{"compound": "NiSi2-on-NiSi2(111) thermal ALD (Si termination, (TMEDA)NiCl2 first, SiH3Cl second)", "system": "doses: 10 Pa for 2 s then 100 Pa for 10 s, with 5 s purges, tmeda: tetramethylethylenediamine", "method": "a mean-field microkinetic model on r2SCAN+rVV10//rev-vdW-DF2 (worse than guessing on published processes)", "remark": "this model missed its lab check; growth from the precursor alone may be false; the model has no sink for the precursor's carbon, so any that stays limits growth; some by-products' volatility is assumed; the precursor may be bound too weakly, as this method favours another spin; saturation is unsure, as dense layers rebuild the surface; self-limited growth; the amount may depend on the film's assumed reach", "net Ni deposition per ALD cycle at 400 °C [atoms/nm²]": 19, "net Si deposition per ALD cycle at 400 °C [atoms/nm²]": 38}
{"compound": "CpNiNO/Si3H8 thermal ALD process for NiSi on Ni/Si-terminated NiSi(111)", "system": "doses: 10 Pa for 2 s then 100 Pa for 10 s, with 5 s purges", "method": "a mean-field microkinetic model on optB88-vdW//rev-vdW-DF2 (worse than guessing on published processes)", "remark": "this model missed its lab check; the model has no sink for the precursor's carbon, so any that stays limits growth; saturation is unsure, as dense layers rebuild the surface; no growth of NiSi, with solid SiO2 favoured; that may be false, as this functional puts deposition too far uphill", "net Ni deposition per ALD cycle at 400 °C [atoms/nm²]": 0.00, "net Si deposition per ALD cycle at 400 °C [atoms/nm²]": 0.00}
{"compound": "thermal ALD of Ni2Si on Ni-terminated δ-Ni2Si(100) (axes b < a < c) from NiCp2, then Si3H8", "system": "doses: 10 Pa for 2 s then 100 Pa for 10 s, with 5 s purges", "method": "a mean-field microkinetic model on RPBE//rev-vdW-DF2 (worse than guessing on published processes)", "remark": "this model missed its lab check; the model has no sink for the precursor's carbon, so any that stays limits growth; saturation is unsure, as dense layers rebuild the surface; no growth of Ni2Si; that may be false, as this functional puts deposition too far uphill", "net Ni deposition per ALD cycle at 400 °C [atoms/nm²]": 0.00, "net Si deposition per ALD cycle at 400 °C [atoms/nm²]": 0.00}